Q: What does optB86b-vdW on r²SCAN geometries give for dissolved Cd in niobium nitride in P-6m2, hexagonal (Δμi ≤ 0 and vacancy E_f ≥ 0 as the only bounds on the rich limits, no limits from other compounds) (remark: the same calculation in r2SCAN missed its lab check; a structure wasn't relaxed in its final electronic state; this route is in doubt)?
A: The equilibrium activation energy Q for diffusion via N vacancies in the Nb-rich limit, measured from its lowest-energy site is 8.61 eV and the activation energy for N-vacancy-mediated diffusion at equilibrium under N-rich conditions, referenced to the most stable site is 16.63 eV.